Computed values

- hydroxylated monoclinic HfO2(-111), with 2.3 terminal OH, 2.3 bridging OH and 2.3 H2O per nm², recoil ejection of Hf from the surface, hafnium at a depth of 2.31 Å from the slab's highest atom, attached through 6 Hf–O bonds, recoiling perpendicularly outward, 0 K, 1.31 nm² cell: r2SCAN meta-GGA pre-kick mean Hf-O bond length to the surface 2.10 Å, Bader effective charge of the struck hafnium atom before momentum transfer 2.63 e, mean partial charge from Bader analysis on the oxygen attached to it before momentum transfer -1.31 e